Simulation summary

crystal & case & method & remark & initial-state O 1s core-level binding energy shift relative to the O average in the defect-free film [eV] & initial-state O 1s core-level binding energy shift relative to the same atom in the defect-free structure [eV] \\
\hline
amorphous InGaZnO4 & O atom (bonded to 1 Ga and 3 Zn; 2.84 Å from the defect) at interstitial H (charge -1; as H on metal; nearest metals Ga at 1.6 Å, Zn at 1.8 Å, Zn at 2.9 Å, Zn at 3.2 Å and Zn at 3.3 Å) & r2SCAN & not checked against measurements; a learned potential made the glass; the structure isn't a minimum in HSE06; usually not the lowest form at this charge; without the cell's charged background, about 0.2 eV higher per unit of positive charge; with the core hole its sign may differ & 0.46 & 0.00 \\
a-In–Ga–Zn–O with cation ratio In:Ga:Zn = 4:2:3 & O atom (bonded to 2 In, 1 Ga and 1 Zn; 3.85 Å from the defect) at interstitial H (charge -1; as H on metal; nearest metals In at 1.9 Å, In at 1.9 Å, Zn at 3.5 Å, Zn at 3.5 Å and In at 3.6 Å) & r2SCAN & not checked against measurements; a learned potential made the glass; usually not the lowest form at this charge; includes a lasting rearrangement of the glass; without the cell's charged background, about 0.2 eV higher per unit of positive charge; with the core hole its sign may differ & -0.41 & -0.19 \\
amorphous In-Ga-Zn oxide (In:Ga:Zn = 10:1:1) & O atom (bonded to 2 In and 1 Ga; 3.17 Å from the defect) at an O vacancy (charge 0; the missing O was bonded to 3 In; nearest metals In at 1.3 Å, In at 1.9 Å, In at 2.5 Å, In at 3.6 Å and In at 3.6 Å) & r2SCAN & not checked against measurements; a learned potential made the glass; includes a lasting rearrangement of the glass; with the core hole its sign may differ & -0.41 & 0.08 \\
a-In–Ga–Zn–O with cation ratio In:Ga:Zn = 3:1:2 & O atom (bonded to 2 In and 2 Zn; 3.41 Å from the defect) at interstitial H (charge -1; as a hydroxyl; nearest metals Zn at 2.5 Å, Ga at 2.9 Å, In at 2.9 Å, Ga at 2.9 Å and In at 3.0 Å) & r2SCAN & not checked against measurements; a learned potential made the glass; it may ionize in a larger cell; metals trap two of the electrons, and in HSE06 such forms are almost never as stable as charge +1; without the cell's charged background, about 0.2 eV higher per unit of positive charge; with the core hole its sign may differ & 0.33 & 0.19 \\
amorphous indium-gallium oxide (3:1 In:Ga) & O atom (bonded to 2 In and 1 Ga; 3.33 Å from the defect) at an O vacancy (charge 0; the missing O was bonded to 2 In and 2 Ga; nearest metals Ga at 1.8 Å, In at 1.9 Å, Ga at 2.2 Å, In at 2.7 Å and Ga at 3.3 Å) & r2SCAN & not checked against measurements; a learned potential made the glass; it may ionize in a larger cell; with the core hole its sign may differ & -0.36 & -0.19 \\
amorphous indium-zinc oxide (1:1 In:Zn) & O atom (bonded to 2 In and 1 Zn; 3.22 Å from the defect) at an O vacancy (charge +2; the missing O was bonded to 2 In and 2 Zn; nearest metals Zn at 2.1 Å, In at 2.3 Å, In at 2.5 Å, Zn at 3.0 Å and Zn at 3.1 Å) & r2SCAN & not checked against measurements; a learned potential made the glass; without the cell's charged background, about 0.2 eV higher per unit of positive charge; with the core hole its sign may differ & -0.23 & 0.12 \\
amorphous indium-gallium oxide (1:1 In:Ga) & O atom (bonded to 1 In and 2 Ga; to 2 In and 2 Ga without the defect; 3.60 Å from the defect) at interstitial H (charge -1; as a hydroxyl; nearest metals Ga at 2.4 Å, In at 2.6 Å, In at 2.7 Å, Ga at 2.8 Å and Ga at 2.9 Å) & r2SCAN & not checked against measurements; a learned potential made the glass; the structure isn't a minimum in HSE06; metals trap two of the electrons, and in HSE06 such forms are almost never as stable as charge +1; includes a lasting rearrangement of the glass; without the cell's charged background, about 0.2 eV higher per unit of positive charge; with the core hole its sign may differ & 0.39 & 0.41 \\
amorphous In2O3 (a-In2O3) & O atom (bonded to 4 In; 3.73 Å from the defect) at an O vacancy holding two H (charge 0; as two H on metals; the missing O was bonded to 4 In; nearest metals In at 2.0 Å, In at 2.2 Å, In at 2.3 Å, In at 2.6 Å and In at 3.7 Å) & r2SCAN & not checked against measurements; a learned potential made the glass; with the core hole its sign may differ & 0.26 & 0.05 \\
a-In–Ga–Zn–O with cation ratio In:Ga:Zn = 2:1:1 & O atom (bonded to 2 In and 2 Zn; 2.66 Å from the defect) at an O vacancy holding one H (charge +1; as H on metal; the missing O was bonded to 3 In and 1 Zn; nearest metals Zn at 1.9 Å, In at 2.2 Å, In at 2.4 Å, In at 2.6 Å and In at 3.5 Å) & r2SCAN & not checked against measurements; a learned potential made the glass; without the cell's charged background, about 0.2 eV higher per unit of positive charge; with the core hole its sign may differ & 0.71 & 0.04 \\
a-In–Ga–Zn–O with cation ratio In:Ga:Zn = 1:2:1 & O atom (bonded to 3 Ga; 2.67 Å from the defect) at an O vacancy holding two H (charge +2; as one H on metal and a hydroxyl; the missing O was bonded to 1 In, 2 Ga and 1 Zn; nearest metals Zn at 1.8 Å, In at 2.0 Å, Ga at 2.4 Å, Ga at 2.8 Å and Ga at 3.2 Å) & r2SCAN & not checked against measurements; a learned potential made the glass; includes a lasting rearrangement of the glass; without the cell's charged background, about 0.2 eV higher per unit of positive charge; with the core hole its sign may differ & 0.33 & 0.14 \\
amorphous Ga2O3 (a-Ga2O3) & O atom (bonded to 3 Ga; 2.70 Å from the defect) at an O vacancy holding one H (charge -1; as H on metal; the missing O was bonded to 3 Ga; nearest metals Ga at 1.1 Å, Ga at 1.6 Å, Ga at 2.5 Å, Ga at 3.1 Å and Ga at 3.4 Å) & r2SCAN & not checked against measurements; a learned potential made the glass; metals trap two of the electrons, and in HSE06 such forms are almost never as stable as charge +1; without the cell's charged background, about 0.2 eV higher per unit of positive charge; with the core hole its sign may differ & 0.16 & 0.04 \\
amorphous In-Ga oxide (In:Ga = 1:5) & O atom (bonded to 3 Ga; 2.42 Å from the defect) at interstitial H (charge -1; as H on metal; nearest metals Ga at 1.7 Å, Ga at 1.8 Å, Ga at 2.3 Å, Ga at 2.8 Å and In at 3.3 Å) & r2SCAN & not checked against measurements; a learned potential made the glass; usually not the lowest form at this charge; without the cell's charged background, about 0.2 eV higher per unit of positive charge; with the core hole its sign may differ & -0.29 & -0.35 \\
amorphous In-Ga-Zn oxide (In:Ga:Zn = 1:3:2) & O atom (of a hydroxyl; neighbours Zn at 1.98 Å (which has 5 O), In at 2.15 Å (6 O); H at 0.982 Å; 0.98 Å from the defect) at interstitial H (charge -1; as a hydroxyl; nearest metals Zn at 2.4 Å, In at 2.7 Å, In at 2.8 Å, Ga at 2.8 Å and Ga at 3.0 Å) & r2SCAN & not checked against measurements; a learned potential made the glass; it may ionize in a larger cell; metals trap two of the electrons, and in HSE06 such forms are almost never as stable as charge +1; without the cell's charged background, about 0.2 eV higher per unit of positive charge; with the core hole its sign may differ & 0.14 & 0.80 \\
a-In–Ga–Zn–O with cation ratio In:Ga:Zn = 5:1:3 & O atom (bonded to 3 In and 1 Zn; 3.70 Å from the defect) at interstitial H (charge -1; as H on metal; nearest metals In at 2.0 Å, In at 2.0 Å, Zn at 2.4 Å, Zn at 2.8 Å and In at 3.6 Å) & r2SCAN & not checked against measurements; a learned potential made the glass; usually not the lowest form at this charge; without the cell's charged background, about 0.2 eV higher per unit of positive charge; with the core hole its sign may differ & -0.28 & 0.09 \\
amorphous In-Ga-Zn oxide (In:Ga:Zn = 1:3:6) & O atom (bonded to 1 In, 1 Ga and 1 Zn; 3.74 Å from the defect) at interstitial H (charge -1; as H on metal; nearest metals Zn at 1.6 Å, Zn at 1.7 Å, Ga at 2.3 Å, Zn at 2.8 Å and In at 3.1 Å) & r2SCAN & not checked against measurements; a learned potential made the glass; usually not the lowest form at this charge; without the cell's charged background, about 0.2 eV higher per unit of positive charge; with the core hole its sign may differ & -0.49 & -0.06 \\
amorphous In-Ga oxide (In:Ga = 1:2) & O atom (bonded to 3 Ga; 2.82 Å from the defect) at interstitial H (charge +1; as a hydroxyl; nearest metals Ga at 2.5 Å, Ga at 2.5 Å, Ga at 2.7 Å, Ga at 3.3 Å and Ga at 3.5 Å) & r2SCAN & not checked against measurements; a learned potential made the glass; without the cell's charged background, about 0.2 eV higher per unit of positive charge; with the core hole its sign may differ & -0.05 & 0.12 \\
a-In–Ga–Zn–O with cation ratio In:Ga:Zn = 5:1:6 & O atom (bonded to 1 In, 1 Ga and 1 Zn; 2.83 Å from the defect) at an O vacancy holding one H (charge +1; as H on metal; the missing O was bonded to 1 In, 1 Ga and 2 Zn; nearest metals Ga at 1.8 Å, Zn at 2.0 Å, In at 2.1 Å, Zn at 2.7 Å and Zn at 3.0 Å) & r2SCAN & not checked against measurements; a learned potential made the glass; without the cell's charged background, about 0.2 eV higher per unit of positive charge; with the core hole its sign may differ & -0.04 & 0.16 \\
a-In–Ga–Zn–O with cation ratio In:Ga:Zn = 1:1:4 & O atom (bonded to 1 In, 1 Ga and 1 Zn; 3.60 Å from the defect) at an O vacancy (charge 0; the missing O was bonded to 1 Ga and 2 Zn; nearest metals Zn at 1.5 Å, Ga at 1.6 Å, Zn at 1.8 Å, Zn at 3.4 Å and In at 3.6 Å) & r2SCAN & not checked against measurements; a learned potential made the glass; with the core hole its sign may differ & -0.21 & -0.02 \\
amorphous gallium-zinc oxide (1:5 Ga:Zn) & O atom (bonded to 4 Zn; 3.47 Å from the defect) at an O vacancy (charge 0; the missing O was bonded to 1 Ga and 3 Zn; nearest metals Zn at 1.3 Å, Zn at 1.6 Å, Zn at 1.8 Å, Ga at 2.3 Å and Zn at 3.3 Å) & r2SCAN & not checked against measurements; a learned potential made the glass; with the core hole its sign may differ & -0.17 & -0.12 \\
amorphous indium-zinc oxide (1:2 In:Zn) & O atom (bonded to 1 In and 3 Zn; 3.05 Å from the defect) at interstitial H (charge -1; as H on metal; nearest metals Zn at 1.6 Å, Zn at 1.8 Å, Zn at 2.3 Å, Zn at 3.1 Å and In at 3.3 Å) & r2SCAN & not checked against measurements; a learned potential made the glass; usually not the lowest form at this charge; includes a lasting rearrangement of the glass; without the cell's charged background, about 0.2 eV higher per unit of positive charge; with the core hole its sign may differ & -0.07 & -0.08 \\
a-In–Ga–Zn–O with cation ratio In:Ga:Zn = 3:1:1 & O atom (bonded to 2 In and 1 Ga; 3.29 Å from the defect) at interstitial H (charge +1; as a hydroxyl; nearest metals In at 2.4 Å, In at 2.8 Å, Zn at 2.8 Å, In at 2.8 Å and In at 2.9 Å) & r2SCAN & not checked against measurements; a learned potential made the glass; without the cell's charged background, about 0.2 eV higher per unit of positive charge; with the core hole its sign may differ & -0.07 & 0.08 \\
a-In–Ga–Zn–O with cation ratio In:Ga:Zn = 4:1:1 & O atom (bonded to 4 In; 2.38 Å from the defect) at an O vacancy (charge +2; the missing O was bonded to 4 In; nearest metals In at 2.2 Å, In at 2.2 Å, In at 2.7 Å, In at 3.4 Å and In at 3.7 Å) & r2SCAN & not checked against measurements; a learned potential made the glass; includes a lasting rearrangement of the glass; without the cell's charged background, about 0.2 eV higher per unit of positive charge; with the core hole its sign may differ & -0.25 & 0.21 \\
a-In–Ga–Zn–O with cation ratio In:Ga:Zn = 1:4:1 & O atom (bonded to 1 In, 1 Ga and 1 Zn; 2.52 Å from the defect) at an O vacancy holding two H (charge 0; as two H on metals; the missing O was bonded to 3 Ga; nearest metals Ga at 1.8 Å, Ga at 2.0 Å, Ga at 2.4 Å, Ga at 2.8 Å and Zn at 3.2 Å) & r2SCAN & not checked against measurements; a learned potential made the glass; with the core hole its sign may differ & -0.56 & -0.25 \\
a-In–Ga–Zn–O with cation ratio In:Ga:Zn = 1:1:2 & O atom (bonded to 2 Ga and 1 Zn; 2.90 Å from the defect) at interstitial H (charge -1; as H on metal; nearest metals Ga at 1.6 Å, Zn at 2.1 Å, Zn at 3.0 Å, In at 3.2 Å and Zn at 3.3 Å) & r2SCAN & not checked against measurements; a learned potential made the glass; usually not the lowest form at this charge; includes a lasting rearrangement of the glass; without the cell's charged background, about 0.2 eV higher per unit of positive charge; with the core hole its sign may differ & -0.21 & 0.02 \\